DFT results

* In/Si(110) Schottky junction: r²SCAN areal energy density of the interface 0.597 J/m2
* PtGe2 on Si(110): r²SCAN areal energy density of the interface 0.227 J/m2
* Cd/Ga2AsSb(110) Schottky junction: r²SCAN areal energy density of the interface 0.468 J/m2
* Sn/Si(001) Schottky junction: r²SCAN areal energy density of the interface 0.654 J/m2
* NbGe2 on Si(001): r²SCAN areal energy density of the interface 1.09 J/m2
* Sb on AlAs(001): r²SCAN areal energy density of the interface 0.737 J/m2
* Ni/Ge(110) Schottky junction: r²SCAN areal energy density of the interface 0.346 J/m2
* C49-TiSi2/GaP(001) Schottky junction: r²SCAN areal energy density of the interface 0.274 J/m2
* Sc3Si5/Ga2AsSb(110) Schottky junction: r²SCAN areal energy density of the interface 0.265 J/m2
* Dy/GaAs(110) Schottky junction: r²SCAN areal energy density of the interface -5.00 J/m2
* PtGe/GaAs(001) Schottky junction: r²SCAN areal energy density of the interface 0.663 J/m2
* Bi on GaP(110): r²SCAN areal energy density of the interface 0.808 J/m2
* TaGe2/BeTe(001) Schottky junction: r²SCAN areal energy density of the interface 1.07 J/m2
* CoSi2/Si(110) Schottky junction, with Ge segregated at the interface: r²SCAN areal energy density of the interface 1.08 J/m2
* Be/AlP(110) Schottky junction: r²SCAN areal energy density of the interface 1.85 J/m2
* Os/GaP(110) Schottky junction: r²SCAN areal energy density of the interface 1.56 J/m2